| Compound | Space group | Method | DOS near E<sub>F</sub> (about ±0.4 eV) [states/eV per atom] |
|---|---|---|---|
| Fe<sub>2</sub>Al<sub>9</sub> | P2<sub>1</sub>/c | PBEsol+SOC | 0.465 |
| WSn<sub>4</sub>S<sub>8</sub>Se<sub>2</sub> | P3m1 | OFR2 | 0.161 |